First-principles data

| Formula | Symmetry | System | Method | Remark | Result |
|---|---|---|---|---|---|
| Zr$_{3}$Ir$_{2}$PdAl$_{3}$ | No. 189 | - | r2SCAN | - | ΔH$_{f}$ -0.98 eV per atom |
| In$_{5}$BN$_{5}$P | No. 8 | - | PBEsol | - | N(E) within ~0.4 eV of E$_{F}$ 0.039 states/eV per atom |
| Ba$_{2}$CaRu$_{3}$O$_{9}$ | No. 166 | same cell size and shape as Ba$_{2}$SrRu$_{3}$O$_{9}$ | PBEsol | - | N(E) within ~0.4 eV of E$_{F}$ 0.591 states/eV per atom |
| VTe2 | P63mc | at 1 GPa | rev-vdW-DF2+SOC | - | N(E) within ~0.2 eV of E$_{F}$ 0.686 states/eV per atom; maximum absolute local orbital moment 0.013 μB |
| BaSr$_{3}$Sc$_{2}$O$_{6}$ | No. 5 | same cell size and shape as BaSr$_{3}$La$_{2}$O$_{6}$ | r2SCAN | - | N(E) within ~0.4 eV of E$_{F}$ 0.307 states/eV per atom |
| La$_{4}$HfZrO$_{10}$ | No. 38 | - | rMS-RPBEl | doubtful: it includes the strain energy of another functional's geometry | ΔH$_{f}$ -3.35 eV per atom |
| In$_{2}$ZrC | No. 194 | - | LDA | - | wavenumber of the lowest-lying optical phonon at the Brillouin zone centre (negative if imaginary) 36.00 1/cm |
| Pt$_{4}$NiCd | No. 123 | - | AM05+SOC | doubtful | total magnetic moment per atom 0.20 μB per atom |
| CaMgF$_{4}$ | No. 63 | - | B1WC | - | calculated E$_{g}$ 7.89 eV |
| MnTiSb$_{2}$ | No. 164 | - | SCAN | doubtful: it includes the strain energy of another functional's geometry | ΔH$_{f}$ -0.38 eV per atom |
| NaAg$_{2}$InCl$_{6}$ | No. 146 | - | r2SCAN | - | calculated E$_{g}$ 2.45 eV |
| Pd$_{2}$CuSb | No. 71 | - | PET-OMat-S (machine-learned potential) | doubtful | volume per atom 16.2 Å³ per atom |
| HfTiNbGa | P4mm | - | PBEsol | - | bulk modulus B 132 GPa |
| Ba$_{2}$RuFeO$_{6}$ | No. 123 | P4/mmm site ordering, fraction of unlike pairs = 33% | PBEsol | doubtful | energy difference ΔE with respect to the Fm-3m ordered configuration -12.87 meV atom⁻¹ |
| CuAg$_{3}$Au$_{3}$In$_{5}$ | No. 156 | - | AM05 | doubtful: it includes the strain energy of another functional's geometry | ΔH$_{f}$ -0.01 eV per atom |
| HfTi3O8 | Immm | +0.8% uniaxial strain along [100] | GFN1-xTB (tight binding) | - | hole effective mass (harmonic mean over directions) 0.789 m₀; strain energy 0.485 meV atom⁻¹; axial stress under uniaxial loading (tensile positive) 2.016 GPa |